First-principles data

Calculations on the V3Ge/GaSb(100) contact with DFT-r2SCAN yield an interface energy of 1.34 J/m².
Calculations on the MoRh3/c-BN(001) contact with DFT-r2SCAN yield an interface energy of 4.53 J/m².
Calculations on the ScPd3/ZnTe(001) contact with DFT-r2SCAN yield an interface energy of 0.64 J/m².
With DFT-r2SCAN, we obtain for the AuCu/diamond(111) contact an interface energy of 4.52 J/m².
Calculations on the HfSn/diamond(100) contact with DFT-r2SCAN yield an interface energy of 3.76 J/m².
With DFT-r2SCAN, we obtain for the Ru2P/AlN(10-10) contact an interface energy of 2.18 J/m².
With DFT-r2SCAN, we obtain for Au3In on GaN(10-10) an interface energy of 1.10 J/m².
Calculations on the Ti2Ga3/N-terminated diamond(111) contact with DFT-r2SCAN yield an interface energy of 4.49 J/m².